DFT results

We ran DFT-HSE06 on Se substituting for O (Se_O) in scheelite-type BaWO₄ (space group I4₁/a) (6.25% Se-doped) and found that its cell parameter along the c axis is 13.19 angstrom, its mean separation between the doped site and its nearest neighbour (NN) is 2.312 angstrom and its change in average atomic volume is 6.692 %. We ran DFT-PBEsol on the (101) surface of W6Mo (space group I4/mmm) (9.4 Å film) and found that its vacuum work function is 4.1 eV.